Computed values

When a sheet of BiSbSeTe2 is calculated with PET-MAD-S 1.6 (machine-learned potential), the formation enthalpy is -0.27 eV atom⁻¹. We ran PBEsol on a neutral C vacancy in Ti2InC in P63/mmc (32-atom cell) and found that its DOS within ~0.4 eV of E_F is 0.474 states/eV per atom. When Sn₃Hf₃S₆Te₄Se₂ in P3, #143 is calculated with PBE (remark: doubtful: it includes the strain energy of another functional's geometry), the formation enthalpy is -0.74 eV atom⁻¹. We ran PBEsol on ordered In₀.₈Al₀.₂As in R3m, #160 and found that its lattice parameter along the a axis is 4.249 Å and its cell length c is 52.04 Å. When the (11-20) surface of WC-type MoN in P-6m2 (10.0 Å film) is calculated with LDA, the DOS within ~0.2 eV of E_F is 0.561 states/eV per atom. When Te_{Cd}⁰ in MgCd₂STe₂ in I4̄m2, #119 (supercell size: 30 atoms) is calculated with r2SCAN, the net spin magnetization integrated over the cell is 2 μB and the highest spin magnetic moment among all atomic sites is 0.514 μB. When Hg substituting for Al in In2AlN3 in P3m1 (1 in 4) is calculated with HSE06, the calculated largest spacing between adjacent energy levels near the Fermi level is 0.447 eV, the calculated gap between the highest occupied and lowest unoccupied levels is 0.447 eV, the net spin magnetization integrated over the cell is 1 μB and the highest spin magnetic moment among all atomic sites is 0.444 μB. When a two-dimensional (2D) nanosheet of ordered In₀.₅Ga₀.₅Se in P3̄m1, #164 (4 monolayers) is calculated with PET-OMat-S+D3(BJ) (machine-learned potential), the cleavage energy is 0.34 J m-2.